DFT results

1. GdLaS2 (#166): r2SCAN magnetic moment 0.00 μB per atom
2. Fe4NbPd (#216): r2SCAN magnetic moment 1.51 μB per atom
3. MoS8V3 (#8): r2SCAN+rVV10 magnetic moment 0.21 μB per atom
4. F9Nb3Rb2 (#12): r2SCAN magnetic moment 0.00 μB per atom
5. MnNb2Se4 (#12): r2SCAN magnetic moment 0.00 μB per atom
6. NiTi2Zn2 (#129): r2SCAN magnetic moment 0.00 μB per atom
7. CoSiZr4 (#124): r2SCAN magnetic moment 0.01 μB per atom
8. Ce2Pt7Si4 (#62): r2SCAN magnetic moment 0.00 μB per atom